Calculated properties

## CsTi2OTe2 in P4/mmm
r²SCAN+rVV10 results
average volume per atom: 25.1 Å^3/atom